Computed values

* Bi4B6O15 (C2/c): r2SCAN net magnetic moment 0.00 μB/atom
* Co12Na2P7 (P-6): r2SCAN net magnetic moment 0.25 μB/atom
* rhombohedral barium titanate: r²SCAN+rVV10 net magnetic moment 0.00 μB/atom
* PtY2S (Cmcm): r2SCAN net magnetic moment 0.00 μB/atom
* CdHg4TeSe4 (I-4m2): r²SCAN+rVV10 net magnetic moment 0.00 μB/atom
* Cd15SnSe16 (Im-3m): B3LYP net magnetic moment 0.00 μB/atom
* TaNb4B4 (I4/m): r2SCAN net magnetic moment 0.00 μB/atom
* La3Si (Pnma): PBEsol net magnetic moment 0.00 μB/atom
* Cu24PdTi4Mo3Se32 (I-42m): r2SCAN (remark: the magnetic order is undecided) net magnetic moment 0.01 μB/atom
* InPt12Mn3 (Im-3m): r2SCAN net magnetic moment 0.88 μB/atom
* Th5GeSb4 (I4/m): r²SCAN+rVV10 net magnetic moment 0.00 μB/atom
* InMgCuTe3 (Cm): r2SCAN net magnetic moment 0.00 μB/atom
* GaTb3S2 (C2/m): HSE06 (remark: 4f moments left out) net magnetic moment 0.00 μB/atom
* Fe13Si3 (Pm-3m): r2SCAN net magnetic moment 1.95 μB/atom
* Ga2InAs3 (Cc): r2SCAN net magnetic moment 0.00 μB/atom
* MnFeO4B (Pnma): r²SCAN+U net magnetic moment 0.00 μB/atom